Simulation summary

compound & space group & system & method & remark & net moment [μB per atom] \\
\hline
Ti3Pd2 & P4/mmm & (101) surface, 11.2 Å film & DFT-r2SCAN & doubtful & 0.26 \\